Calculated properties

DFT (PBEsol) predicts that TiSiO₄ (titanium orthosilicate) (P2₁/c) has an average nearest-neighbor distance at the 6-coordinate Ti site of 1.946 angstrom. DFT (PBE) predicts that TiSi₃O₈ (P2/m) has an average nearest-neighbor distance at the 6-coordinate Ti site of 1.944 angstrom. DFT (PBEsol) gives TiMnS₄ (P2₁/c) an average nearest-neighbor distance at the 6-coordinate Ti site of 2.418 angstrom. PBE+D3(BJ) gives Ti₄S₆TeSe (Pm) an average nearest-neighbor distance at the 6-coordinate Ti site of 2.472 angstrom. rev-vdW-DF2 predicts that TiPtTe₄ (P2/m) has an average nearest-neighbor distance at the 6-coordinate Ti site of 2.777 angstrom. r2SCAN meta-GGA predicts that Ta₂TiCN₂ (Pm) has an average nearest-neighbor distance at the 6-coordinate Ti site of 2.154 angstrom.